formula  case  functional  smallest bonded Al–N distance [Å]  longest Al-N bond distance [Å]
(101̄0)-oriented AlN whose outermost Al atoms each carry one NH₂ and whose outermost N atoms each carry one H  surface Al atom (bonded to 4 N; 1.7 Å below the surface's top heavy atom; one of 6 alike)  r²SCAN+rVV10  1.83  1.90